DFT results

LC-ωPBE-D3(BJ)/SMD//B3LYP-D4 predicts that the aqueous etch step in which H2O, aided by the F⁻ ion, breaks the Ge-Si bond of the SiGe model cluster GeH2(SiH3)-SiH3 (1 M etchant, +3 explicit H2O, direct reaction, no adduct formed) (remark: this method missed its lab check; no saddle was found, so a constrained structure stands in for it) has a Gibbs energy of the first transition state relative to the separated reactants (Ge-O forms, Ge-Si breaks and H transfer, 25 °C) of 187.3 kJ/mol.
ωB97M-V/SMD//B3LYP-D4 gives Si–C bond scission by water in the low-k SiOCH cluster model Si(OH)3–CH3 under aqueous conditions (neat H₂O, associative path, 3 added explicit H₂O) (remark: this method missed its lab check; in ωB97M-V/SMD it lies below a neighboring minimum, so is no barrier from that side) a Gibbs energy of the first transition state relative to the separated reactants (Si-O forms and 2 H transfers, 25 °C) of 111.6 kJ/mol.
ωB97M-V/SMD//B3LYP-D4 predicts that the Ge–H oxidation reaction between the germanium model cluster Ge(GeH3)2F-H and H2O2 in water (1 M etchant, +3 explicit H2O, multi-step oxidation) (remark: this method missed its lab check; in ωB97M-V/SMD it lies below a neighboring minimum, so is no barrier from that side) has a Gibbs energy of the first transition state relative to the separated reactants (Ge-O forms and 2 H transfers, 25 °C) of 66.6 kJ/mol.
ωB97M-V/SMD//B3LYP-D4 gives HF-promoted aqueous Si–Br hydrolysis in SiH(SiH3)2–Br (a model cluster for Si after halogen etching) (associative pathway, 3 additional explicit waters, etchant concentration 1 mol/L) (remark: this method missed its lab check; no saddle was found, so a constrained structure stands in for it) a Gibbs energy of the first transition state relative to the separated reactants (Si-O forms, 25 °C) of 31.5 kJ/mol.